When the hafnium tantalum selenide Hf2TaSe6 (space group C2/m) is calculated with rVV10, the lowest optical phonon frequency at Γ (imaginary shown as negative) is 47.86 cm^-1.
When the Sr-Ca compound Sr8Ca (space group I4/mmm) is calculated with PET-OMat-S (machine-learned potential), the lowest optical phonon frequency at Γ (imaginary shown as negative) is 57.73 cm^-1.
When the lutetium lanthanum oxide LuLaO2 (space group R-3m) is calculated with PBEsol, the lowest optical phonon frequency at Γ (imaginary shown as negative) is 109.7 cm^-1.
We ran PBEsol on SrBeAsH (space group P3m1) and found that its lowest optical phonon frequency at Γ (imaginary shown as negative) is 148.3 cm^-1.
When the Sr-Ir-In compound SrIr2In2 (space group P4/nmm) is calculated with PBEsol, the lowest optical phonon frequency at Γ (imaginary shown as negative) is -42.20 cm^-1.
When LaGaSbBi (space group C222_1) is calculated with PBEsol, the lowest optical phonon frequency at Γ (imaginary shown as negative) is 29.90 cm^-1.
We ran PBEsol on the V-Mo compound V8Mo3 (space group C2/m) and found that its lowest optical phonon frequency at Γ (imaginary shown as negative) is 166.8 cm^-1.
When Ba2ZnNAs (space group P21/m) is calculated with PBEsol, the lowest optical phonon frequency at Γ (imaginary shown as negative) is 53.22 cm^-1.
We ran PBEsol on Fr5AuBr4 (space group I4/mmm) and found that its lowest optical phonon frequency at Γ (imaginary shown as negative) is 10.81 cm^-1.
When Pb4SnSe4Te (space group R-3m) is calculated with PET-MAD-S 1.6 (machine-learned potential), the lowest optical phonon frequency at Γ (imaginary shown as negative) is 10.73 cm^-1.
We ran PBEsol on the strontium platinum indium antimonide SrPt2InSb (space group P2_1/m) and found that its lowest optical phonon frequency at Γ (imaginary shown as negative) is 34.65 cm^-1.
We ran PBEsol on the tin germanide SnGe4 (space group I4_1/a) and found that its lowest optical phonon frequency at Γ (imaginary shown as negative) is 76.76 cm^-1.
We ran PBEsol on the Fe-Rh-Al compound FeRhAl2 (space group P4/mmm) and found that its lowest optical phonon frequency at Γ (imaginary shown as negative) is 178.6 cm^-1.
When YScAg4 (space group Cmmm) is calculated with PBEsol, the lowest optical phonon frequency at Γ (imaginary shown as negative) is 22.52 cm^-1.
When the manganese cobalt germanide Mn2Co3Ge (space group P-3m1) is calculated with PET-OMat-S (machine-learned potential), the lowest optical phonon frequency at Γ (imaginary shown as negative) is 100.1 cm^-1.
When the scandium nickel antimonide ScNi2Sb (space group P6_3/mmc) is calculated with PET-OMat-S (machine-learned potential), the lowest optical phonon frequency at Γ (imaginary shown as negative) is 81.61 cm^-1.
We ran PBEsol on MgCdZn4O6 (space group C2/m) and found that its lowest optical phonon frequency at Γ (imaginary shown as negative) is 87.66 cm^-1.
We ran PBEsol on TiNbCAs (space group P-3m1) and found that its lowest optical phonon frequency at Γ (imaginary shown as negative) is 135.0 cm^-1.
We ran PBEsol on HfGeO4 (hafnium germanate) (space group P2_12_12) and found that its lowest optical phonon frequency at Γ (imaginary shown as negative) is 102.8 cm^-1, its average ε_∞ is 4.828 and its zero-frequency electronic refractive index (directional average) is 2.197.
We ran PBEsol on the nickel tin antimonide Ni2SnSb (space group Pmmn) and found that its lowest optical phonon frequency at Γ (imaginary shown as negative) is 73.61 cm^-1.
We ran PET-OMat-S (machine-learned potential) on the tungsten iridium oxide WIrO4 (space group Cmmm) (remark: doubtful: it relaxed to a cell whose proportions differ from the given one's by over 8%) and found that its lowest optical phonon frequency at Γ (imaginary shown as negative) is 134.9 cm^-1.
We ran PBEsol on the Mn-Co compound Mn3Co7 (space group P4/mmm) (remark: not the ground state; doubtful) and found that its lowest optical phonon frequency at Γ (imaginary shown as negative) is 86.34 cm^-1.
When the scandium indium gallium nitride Sc2In2GaN5 (space group C2/m) is calculated with PBEsol, the lowest optical phonon frequency at Γ (imaginary shown as negative) is 112.4 cm^-1.
When the Cr-Ag compound CrAg8 (space group I4/mmm) is calculated with PBEsol, the lowest optical phonon frequency at Γ (imaginary shown as negative) is 94.86 cm^-1.